Computed values

Task: estimate the r2SCAN+U result for cubic Rb2CaVF6 [Fm-3m].
Answer: avg. Bader charge (Rb) 0.90 e, avg. Bader charge (Ca) 1.66 e, avg. Bader charge (V) 1.62 e and avg. Bader charge (F) -0.85 e

Task: estimate the r²SCAN result for Ba2Ag2In [P4/mbm].
Answer: avg. Bader charge (Ba) 1.18 e, avg. Bader charge (Ag) -0.82 e and avg. Bader charge (In) -0.71 e

Q: What does r²SCAN give for orthorhombic TiMoAuAl [Pmmm]?
A: The avg. Bader charge (Ti) is 1.34 e, the avg. Bader charge (Mo) is -0.51 e, the avg. Bader charge (Au) is -2.02 e and the avg. Bader charge (Al) is 1.20 e.

Q: What does r²SCAN give for Pd12ZnBi3 [P4/mmm]?
A: The avg. Bader charge (Pd) is -0.22 e, the avg. Bader charge (Zn) is 0.53 e and the avg. Bader charge (Bi) is 0.70 e.

Task: estimate the r²SCAN result for hexagonal BaZnGa [P-6m2].
Answer: avg. Bader charge (Ba) 1.20 e, avg. Bader charge (Zn) -0.46 e and avg. Bader charge (Ga) -0.74 e

Task: estimate the r²SCAN result for tetragonal La8Ti [I4/mmm].
Answer: avg. Bader charge (La) 0.11 e and avg. Bader charge (Ti) -0.88 e

Q: What does r²SCAN give for tetragonal Sc4IrCu3 [P4/mmm]?
A: The avg. Bader charge (Sc) is 1.53 e, the avg. Bader charge (Ir) is -2.32 e and the avg. Bader charge (Cu) is -1.27 e.

Task: estimate the r²SCAN result for orthorhombic LaCu6Au6 [Immm].
Answer: avg. Bader charge (La) 1.73 e, avg. Bader charge (Cu) 0.19 e and avg. Bader charge (Au) -0.47 e

Q: What does r2SCAN+U+rVV10 give for monoclinic Tl2Co3F8 [C2/m]?
A: The avg. Bader charge (Tl) is 0.88 e, the avg. Bader charge (Co) is 1.53 e and the avg. Bader charge (F) is -0.79 e.

Q: What does r2SCAN+rVV10 give for rhombohedral CdAlBiTe [R3m]?
A: The avg. Bader charge (Cd) is 0.51 e, the avg. Bader charge (Al) is 1.66 e, the avg. Bader charge (Bi) is -1.29 e and the avg. Bader charge (Te) is -0.87 e.

Q: What does r²SCAN give for rhombohedral La2Th5O13 [R3m]?
A: The avg. Bader charge (La) is 2.08 e, the avg. Bader charge (Th) is 2.77 e and the avg. Bader charge (O) is -1.39 e.

Q: What does r2SCAN+rVV10 give for triclinic Cd(PF6)Cl [P1]?
A: The avg. Bader charge (Cd) is 1.41 e, the avg. Bader charge (P) is 3.99 e, the avg. Bader charge (Cl) is -0.53 e and the avg. Bader charge (F) is -0.81 e.

Task: estimate the r2SCAN+rVV10 result for monoclinic Ag2BiSbTe4 [P2/m].
Answer: avg. Bader charge (Ag) 0.22 e, avg. Bader charge (Bi) 0.76 e, avg. Bader charge (Sb) 0.59 e and avg. Bader charge (Te) -0.45 e

Q: What does r²SCAN give for MnPd5Al2 [I4/mmm]?
A: The avg. Bader charge (Mn) is 0.94 e, the avg. Bader charge (Pd) is -0.98 e and the avg. Bader charge (Al) is 1.99 e.

Task: estimate the r²SCAN result for monoclinic Na2GeS3 [P21/c].
Answer: avg. Bader charge (Na) 0.87 e, avg. Bader charge (Ge) 1.42 e and avg. Bader charge (S) -1.05 e

Q: What does r²SCAN give for tetragonal VNi4Pt3 [I4/mmm]?
A: The avg. Bader charge (V) is 1.25 e, the avg. Bader charge (Ni) is 0.13 e and the avg. Bader charge (Pt) is -0.59 e.

Task: estimate the r²SCAN result for monoclinic La2PtGe [P21/m].
Answer: avg. Bader charge (La) 1.49 e, avg. Bader charge (Pt) -1.63 e and avg. Bader charge (Ge) -1.35 e

Q: What does r²SCAN give for orthorhombic TiAgIn [Cmcm]?
A: The avg. Bader charge (Ti) is 0.90 e, the avg. Bader charge (Ag) is -0.35 e and the avg. Bader charge (In) is -0.54 e.

Q: What does r²SCAN give for cubic AgZn4In [F-43m]?
A: The avg. Bader charge (Ag) is -0.15 e, the avg. Bader charge (Zn) is -0.02 e and the avg. Bader charge (In) is 0.24 e.

Task: estimate the r²SCAN result for tetragonal Hf2VGe2 [P4/mbm].
Answer: avg. Bader charge (Hf) 1.35 e, avg. Bader charge (V) 0.54 e and avg. Bader charge (Ge) -1.62 e

Task: estimate the r2SCAN+rVV10 result for SrLaCuTe2S [Cmcm].
Answer: avg. Bader charge (Sr) 1.51 e, avg. Bader charge (La) 1.74 e, avg. Bader charge (Cu) 0.23 e, avg. Bader charge (Te) -1.11 e and avg. Bader charge (S) -1.27 e

Task: estimate the r²SCAN result for Sr3Sn2Ge2 [Immm].
Answer: avg. Bader charge (Sr) 1.34 e, avg. Bader charge (Sn) -1.06 e and avg. Bader charge (Ge) -0.95 e

Q: What does r²SCAN give for tetragonal Ti5GeSb2 [I4/mcm]?
A: The avg. Bader charge (Ti) is 1.00 e, the avg. Bader charge (Ge) is -1.54 e and the avg. Bader charge (Sb) is -1.73 e.

Task: estimate the r2SCAN+U result for monoclinic Mg2Nb2MoO8 [C2/c].
Answer: avg. Bader charge (Mg) 1.75 e, avg. Bader charge (Nb) 2.67 e, avg. Bader charge (Mo) 2.02 e and avg. Bader charge (O) -1.36 e